| Compound | Space group | System | Method | Remark | Electron band mass [m0] |
|---|---|---|---|---|---|
| Pb3ZrTi2O9 | Pm | -0.5% uniaxial strain along [010] | PBE | doubtful | 0.95 |
| Cd2HgZnTe4 | P3m1 | - | r²SCAN+rVV10 | - | 0.06 |
| KAu3S2 | C2/m | - | PBE | - | 0.37 |
| CsLiZnF<sub>4</sub> | P4/mmm | 6 GPa | r2SCAN | - | 0.56 |
| ZnGeN<sub>2</sub> | R-3m | - | PBEsol | - | 0.43 |
| Pb<sub>3</sub>Zr<sub>2</sub>TiO<sub>9</sub> | Amm2 | under biaxial strain of -3% in the (100) plane | PBE | doubtful | 0.35 |
| Ca2TiSiO6 | P4/mmm | +0.5% uniaxial strain along [110] | LAK | doubtful | 0.63 |
| 3R-MoSSe | R3m | - | r2SCAN | - | 0.58 |